Compound  Space group  System  Theory  Remark  Result
Ge3N4  P31c  neutral V(N) defect (site 3 of 4), cell size N_atoms = 28  PBE+D3(BJ)  doubtful  cell spin magnetic moment 0.498 μ_B; largest local spin magnetic moment μ_spin 0.096 μ_B
NdBi2O4Br  P4/mmm  Ge(Bi) defect, on 1 of 8 sublattice sites  SevenNet-0 (machine-learned potential)  -  energy of substitution 0.66 eV
(001)-oriented TiGeSi surface  C2/c  slab thickness = 8.6 Å  r²SCAN  -  electron work function 3.79 eV
(001)-oriented Ta2NbC3 surface  I4/mmm  slab thickness = 6.7 Å  GGA-PBE  doubtful: it includes the strain energy of another functional's geometry  E_surf 1.46 J m-2